{"formula": "ordered YTa0.5Nb0.5Sn", "sg": "P-4m2, No. 115", "xc": "PET-MAD-S 1.6 (machine-learned potential)", "volume [Å³/atom]": 24}
{"formula": "Sn3S4Te2", "sg": "P3m1, No. 156", "xc": "r2SCAN+rVV10", "computed band gap [eV]": 0.0}